Task: estimate the HSE06 result for a P dopant on an O site in baddeleyite-type hafnium dioxide (oxygen site having 3 hafnium neighbours, mean distance 2.08 Å, excess of spin-up over spin-down worth 1 μB at charge 0 and 0 μB at charge -1) (remark: one charge is never the lowest (negative U)).
Answer: transition level above valence band (0/-1) 3.26 eV and transition level below conduction band (0/-1) 2.46 eV

Task: estimate the HSE06 result for a Gd dopant on a C site in 3C-carborundum in F-43m (remark: a less sure level; not checked against measurements; 4f levels left out).
Answer: transition level above valence band (+3/+2) 1.12 eV and transition level below conduction band (+3/+2) 1.11 eV

Task: estimate the r2SCAN with HSE06 band edges + a polaron self-interaction correction result for a Cd dopant on a Si site in β-trisilicon tetranitride (remark: the host's gap may be too narrow).
Answer: transition level above valence band (-1/-2) 1.86 eV and transition level below conduction band (-1/-2) 3.91 eV